Compound, Symmetry, Theory, Conduction-band effective mass [m_e]
CsCl-type TlI, Pm-3m, PW91, 0.26